* an O vacancy in amorphous InGaZnO4 of low density (4.75 g/cm³), 168-atom sample no. 8, Fermi level at the conduction band minimum, against ½O2: DD-PBE0 (remark: a learned potential made the glass; not checked against measurements; corrected for the glass's own relaxation; a lower path may be missing) lowest formation energy plus long-range migration barrier (charge +2) 5.63 eV
* oxygen vacancy in amorphous indium–zinc oxide (In:Zn atomic ratio 1:2), realization no. 5 of the 156-atom cell, electron chemical potential at the CBM, atomic reference ½O2: r2SCAN meta-GGA (remark: a learned potential made the glass; not checked against measurements) lowest formation energy plus long-range migration barrier (charge +2) 2.77 eV
* an O vacancy in amorphous In2O3, 180-atom sample no. 4, Fermi level at the conduction band minimum, against ½O2: HSE06 (relaxed in HSE06) (remark: a learned potential made the glass; not checked against measurements) lowest formation energy plus long-range migration barrier (charge +2) 2.09 eV
* H at an interstitial site in amorphous In-Ga-Zn oxide (In:Ga:Zn = 5:1:6 at. ratio), realization no. 2 of the 162-atom cell, electron chemical potential at the CBM, atomic reference ½H2: HISS (remark: a learned potential made the glass; the activation energy is too high, to judge by measurements) lowest formation energy plus long-range migration barrier (charge +1) 0.26 eV
* oxygen vacancy in amorphous indium–gallium oxide (In:Ga atomic ratio 2:1), realization no. 5 of the 180-atom cell, electron chemical potential at the CBM, atomic reference ½O2: HISS (remark: a learned potential made the glass; not checked against measurements; corrected for the glass's own relaxation) lowest formation energy plus long-range migration barrier (charge +2) 3.09 eV
* H at an interstitial site in amorphous In-Ga-Zn oxide (In:Ga:Zn = 2:2:1 at. ratio), realization no. 8 of the 168-atom cell, electron chemical potential at the CBM, atomic reference ½H2: HSE06 (relaxed in HSE06) (remark: a learned potential made the glass; the activation energy is too high, to judge by measurements) lowest formation energy plus long-range migration barrier (charge +1) 0.41 eV
* H at an interstitial site in amorphous In-Ga-Zn oxide (In:Ga:Zn = 2:1:1 at. ratio), realization no. 3 of the 171-atom cell, electron chemical potential at the CBM, atomic reference ½H2: HSE06 hybrid DFT (remark: a learned potential made the glass; the activation energy is too high, to judge by measurements) lowest formation energy plus long-range migration barrier (charge +1) 0.17 eV
* interstitial H in non-crystalline In-Zn oxide of metal ratio In:Zn = 2:1, realization no. 6 of the 168-atom cell, electron chemical potential at the CBM, atomic reference ½H2: HISS (remark: a learned potential made the glass; the activation energy is too high, to judge by measurements) lowest formation energy plus long-range migration barrier (charge +1) 0.15 eV
* oxygen vacancy in amorphous indium–gallium oxide (In:Ga atomic ratio 1:1), realization no. 7 of the 180-atom cell, electron chemical potential at the CBM, atomic reference ½O2: HSE06 (relaxed in HSE06) (remark: a learned potential made the glass; not checked against measurements; corrected for the glass's own relaxation) lowest formation energy plus long-range migration barrier (charge +2) 3.36 eV
* interstitial H in amorphous In-Ga-Zn oxide (In:Ga:Zn = 3:2:1), mean over samples, Fermi level at the conduction band minimum, against ½H2: r2SCAN meta-GGA (remark: a learned potential made the glass; the activation energy is too high, to judge by measurements) lowest formation energy plus long-range migration barrier (charge +1) -0.05 eV
* oxygen vacancy in amorphous indium–gallium–zinc oxide (In:Ga:Zn atomic ratio 2:1:2), realization no. 2 of the 161-atom cell, electron chemical potential at the CBM, atomic reference ½O2: HSE06 (relaxed in HSE06) (remark: a learned potential made the glass; not checked against measurements) lowest formation energy plus long-range migration barrier (charge +2) 3.27 eV
* an O vacancy in amorphous Ga-Zn oxide (Ga:Zn = 5:1), 174-atom sample no. 3, Fermi level at the conduction band minimum, against ½O2: r2SCAN meta-GGA (remark: a learned potential made the glass; not checked against measurements; corrected for the glass's own relaxation) lowest formation energy plus long-range migration barrier (charge +2) 4.35 eV
* oxygen vacancy in amorphous indium–gallium–zinc oxide (In:Ga:Zn atomic ratio 1:4:1), realization no. 2 of the 174-atom cell, electron chemical potential at the CBM, atomic reference ½O2: DD-PBE0 (remark: a learned potential made the glass; not checked against measurements) lowest formation energy plus long-range migration barrier (charge +2) 5.19 eV
* interstitial H in amorphous In-Ga-Zn oxide (In:Ga:Zn = 1:3:6), 154-atom sample no. 2, Fermi level at the conduction band minimum, against ½H2: HISS (remark: a learned potential made the glass; the activation energy is too high, to judge by measurements) lowest formation energy plus long-range migration barrier (charge +1) 0.81 eV
* oxygen vacancy in amorphous indium–gallium–zinc oxide (In:Ga:Zn atomic ratio 1:2:1), realization no. 2 of the 171-atom cell, electron chemical potential at the CBM, atomic reference ½O2: r2SCAN meta-GGA (remark: a learned potential made the glass; not checked against measurements; corrected for the glass's own relaxation) lowest formation energy plus long-range migration barrier (charge +2) 3.04 eV
* interstitial H in non-crystalline In-Ga oxide of metal ratio In:Ga = 1:5, realization no. 6 of the 180-atom cell, electron chemical potential at the CBM, atomic reference ½H2: HISS (remark: a learned potential made the glass; the activation energy is too high, to judge by measurements) lowest formation energy plus long-range migration barrier (charge +1) 1.28 eV
* interstitial H in non-crystalline Ga-Zn oxide of metal ratio Ga:Zn = 2:1, realization no. 6 of the 168-atom cell, electron chemical potential at the CBM, atomic reference ½H2: r2SCAN meta-GGA (remark: a learned potential made the glass; the activation energy is too high, to judge by measurements) lowest formation energy plus long-range migration barrier (charge +1) 0.86 eV
* interstitial H in amorphous In-Zn oxide (In:Zn = 1:5), 150-atom sample no. 4, Fermi level at the conduction band minimum, against ½H2: DD-PBE0 (remark: a learned potential made the glass; the activation energy is too high, to judge by measurements) lowest formation energy plus long-range migration barrier (charge +1) 0.30 eV
* an O vacancy in amorphous Ga-Zn oxide (Ga:Zn = 1:2), 156-atom sample no. 4, Fermi level at the conduction band minimum, against ½O2: HSE06 (relaxed in HSE06) (remark: a learned potential made the glass; not checked against measurements) lowest formation energy plus long-range migration barrier (charge +2) 4.85 eV
* an O vacancy in amorphous In-Zn oxide (In:Zn = 5:1), 174-atom sample no. 4, Fermi level at the conduction band minimum, against ½O2: DD-PBE0 (remark: a learned potential made the glass; not checked against measurements; corrected for the glass's own relaxation) lowest formation energy plus long-range migration barrier (charge +2) 2.81 eV
* oxygen vacancy in amorphous indium–gallium–zinc oxide (In:Ga:Zn atomic ratio 1:1:2), realization no. 1 of the 162-atom cell, electron chemical potential at the CBM, atomic reference ½O2: HSE06 hybrid DFT (remark: a learned potential made the glass; not checked against measurements; corrected for the glass's own relaxation) lowest formation energy plus long-range migration barrier (charge +2) 3.67 eV
* interstitial H in non-crystalline In-Ga oxide of metal ratio In:Ga = 1:2, realization no. 5 of the 180-atom cell, electron chemical potential at the CBM, atomic reference ½H2: HSE06 hybrid DFT (remark: a learned potential made the glass; the activation energy is too high, to judge by measurements) lowest formation energy plus long-range migration barrier (charge +1) 0.62 eV
* an O vacancy in amorphous Ga2O3, 180-atom sample no. 3, Fermi level at the conduction band minimum, against ½O2: HISS (remark: a learned potential made the glass; not checked against measurements) lowest formation energy plus long-range migration barrier (charge +2) 6.14 eV
* an O vacancy in amorphous In-Ga-Zn oxide (In:Ga:Zn = 3:1:1), 168-atom sample no. 2, Fermi level at the conduction band minimum, against ½O2: DD-PBE0 (remark: a learned potential made the glass; not checked against measurements) lowest formation energy plus long-range migration barrier (charge +2) 3.31 eV